First-principles data

| formula | symmetry | functional | density of states within about 0.2 eV of the Fermi energy [states/eV per atom] | spin polarization near the Fermi level [%] | maximum site-projected spin moment [μB] |
|---|---|---|---|---|---|
| rhombohedral praseodymium copper oxide (PrCuO$_{3}$) | No. 167 | SOGGA | 1.596 | 75.36 | 1.495 |